Simulation summary

## Ag4Ti3S8 (P3m1)
r2SCAN+rVV10 results
atomic volume: 19.9 A^3/atom

## Na2MgSnSe4 (I-42m)
GGA-PBEsol results
atomic volume: 24.2 A^3/atom

## spinel magnesium indium selenide
r2SCAN+rVV10 results
atomic volume: 25.7 A^3/atom

## Y₅Pd₂Au (P4/ncc)
r²SCAN results
atomic volume: 25.1 A^3/atom